MoBr₃/Mo(111) by RPBE//rev-vdW-DF2 (remark: the same calculation in rev-vdW-DF2 missed its lab check on binding energies; some starts fell apart, so it may be short-lived) -> adsorption Gibbs free energy ΔG_ads(T, p) at T = 200 °C and p = 10 Pa, harmonic approximation -4.15 eV, adsorption Gibbs free energy ΔG_ads(T, p) at T = 300 °C and p = 10 Pa, harmonic approximation -3.86 eV, adsorption Gibbs free energy ΔG_ads(T, p) at T = 400 °C and p = 10 Pa, harmonic approximation -3.57 eV
MoO2 adsorbed on Mo/Si-terminated tetragonal MoSi2(110) by RPBE//rev-vdW-DF2 (remark: the same calculation in rev-vdW-DF2 missed its lab check on binding energies) -> adsorption Gibbs free energy ΔG_ads(T, p) at T = 200 °C and p = 10 Pa, harmonic approximation -2.80 eV, adsorption Gibbs free energy ΔG_ads(T, p) at T = 300 °C and p = 10 Pa, harmonic approximation -2.52 eV, adsorption Gibbs free energy ΔG_ads(T, p) at T = 400 °C and p = 10 Pa, harmonic approximation -2.24 eV